Calculated properties

When the (110) AsGa surface (12.1 Å thick) is calculated with rev-vdW-DF2, the CBM depth below vacuum is 4.2 eV. As measured, it has an electron affinity of 4.07 eV (single crystal, (110) face, photoelectric threshold minus gap).
When the (010) α-O₅V₂ surface (space group Pmmn) (17.3 Å thick) is calculated with DFT-LDA, the CBM depth below vacuum is 6.0 eV. Experiment gives O5V2 (Pmmn) an electron affinity of 6.46 eV.
When the (112̄0) hexagonal diamond Si surface (film thickness: 7.7 Å, termination: H) is calculated with PW91, the CBM depth below vacuum is 3.3 eV.
When a sheet of Mo₂S₃Se₃W (space group Cm) (layer count 2) is calculated with LAK (remark: doubtful), the CBM depth below vacuum is 3.8 eV.
When the (100) O₆Sr₂TiZr surface (space group I4/m) (8.4 Å thick) is calculated with GGA-PBE, the CBM depth below vacuum is 3.2 eV.
We ran r²SCAN on a sheet of BN (space group Fmm2) (layer count 2) and found that its CBM depth below vacuum is 1.3 eV. As measured, BN (cubic, F-43m) has an electron affinity of -0.3 eV.
When a sheet of GePb₃Se₈Sn₄ is calculated with DFT-LDA (remark: doubtful), the CBM depth below vacuum is 3.4 eV.
When a sheet of GaNbS₂Se₂ (space group Pm) (1L) is calculated with HSE03 (remark: doubtful), the CBM depth below vacuum is 5.3 eV.